Computed values

We ran DFT (PBEsol) on an isolated Co adatom on Ru(0001) with 0.25 ML of Co substituted into the surface layer (remark: the added element's arrangement is assumed) and found that its distance to the nearest Ru atom (at the easiest hop's saddle) is 2.26 Å, its height above the clean surface's outermost atom (at the easiest hop's saddle) is 1.71 Å, its Bader charge (at the easiest hop's saddle) is 0.11 e and its magnitude of its Hirshfeld spin moment (at the easiest hop's saddle) is 1.85 μB. We ran RPBE on Ni substituting for Al at the Σ5 (210)[001] symmetric tilt grain boundary in L12 Al₃Sc (0.89 solute atoms per nm²) (remark: not checked against measurements) and found that its segregation energy from the same sort of site in bulk Al3Sc (negative if bound) (most stable site) is -0.81 eV. We ran rev-vdW-DF2 on the reaction Ta((CH3)3CN)(N(CH3)2)3* → Ta((CH3)3CN)(N(CH3)2)2* + N(CH3)2* on Si-terminated TaSi2(10-12) and found that its Ta-N distance in the transition state (breaking bond) is 3.01 Å, its magnitude of the transition state's imaginary frequency (rigid slab) is 197 cm-1, its net Bader charge on the adsorbate in the transition state is -0.62 e and its zero-point correction to the forward barrier is -0.02 eV. When ScAu₂ (space group I4/mmm) (r2SCAN structure) is calculated with r²SCAN + spin-orbit coupling, the ballistic conductance per area (across the (001) plane) is 0.378 ×10¹⁵ S/m², the ballistic conductance per area (across the (100) plane) is 0.445 ×10¹⁵ S/m², the ballistic conductance per area (across the (110) plane) is 0.491 ×10¹⁵ S/m², the ballistic conductance per area (across the (101) plane) is 0.452 ×10¹⁵ S/m² and the ballistic conductance per area (across the (111) plane) is 0.480 ×10¹⁵ S/m².